DFT results

Hf3TiTa4Cr4 (P2/m) was studied in r2SCAN+rVV10, where its electronic DOS in a window of about ±0.4 eV centered on the Fermi energy equals 0.944 states/eV per atom.
Within DFT-r2SCAN, a (001)-oriented LiGaSi2O6 clinopyroxene surface (#15) (9.9 Å film) is found to have a computed band-gap energy of 2.9 eV.